At the hybrid DFT (HSE06) level, a (100) film of YRu2GeSi (about 8 Å thick, with Co for the outermost Ru) shows a net moment of 0.24 μB per atom. According to hybrid DFT (HSE06), orthorhombic Co3Ni in No. 59 (remark: doubtful: the cells may be in different spin or electronic states, so their differences needn't come from the stated change) has a density of states within about 0.2 eV of the Fermi level of 0.378 states/eV per atom, a spin polarisation near the Fermi level of -49.58 % and a largest spin moment on one atom of 2.062 μB. At the HSE12 level, a neutral Y interstitial in Y4SnBi2 in I-42d (28-atom cell) shows a density of states within about 0.4 eV of the Fermi level of 0.690 states/eV per atom. According to HSE12s, a thin (110)-oriented layer of Ag3Cu (≈8-Å-thick layer, film plane {100} in the underlying cubic frame, outermost Ag exchanged for Zn) has a computed band gap of 0.00 eV. At the DFT (r2SCAN) level, As substituting for N in AgH4WNS4 in I-4 (1 in 4) shows a computed widest gap near the Fermi level of 1.916 eV and a computed gap between filled and empty levels of 1.916 eV. At the DFT (r2SCAN) level, the (110) surface of Y8FeGa2 in C2/m (9.5 Å film) shows a density of states within about 0.2 eV of the Fermi level of 1.108 states/eV per atom. At the PET-MAD-S 1.6 (machine-learned potential) level, tetragonal ZrNb4VIr2 in No. 115 shows an energy of formation of -0.43 eV per atom. At the r²SCAN+D3(BJ)-ATM level, monoclinic ZnSeF in No. 5 (remark: doubtful: it includes the strain energy of another functional's geometry) shows an energy of formation of -1.43 eV per atom. At the optPBE-vdW level, a (11-20) slab of rhombohedral Cd3Zn2S2Se3 in No. 160 (t_film = 4.1 Å) shows an ionization potential of 6.04 eV. According to rVV10, tetragonal Ag2WSe4 in No. 121 has an energy of formation of -0.15 eV per atom. At the DFT (PBEsol) level, gold replacing aluminum in Heusler TiCu2Al (1/8 substitution) shows a density of states within about 0.4 eV of the Fermi level of 0.396 states/eV per atom. At the hybrid DFT (HSE06) level, the (10-11) surface of La4ZnAl2 in R-3m (4.5 Å film) shows a computed band gap of 0.00 eV.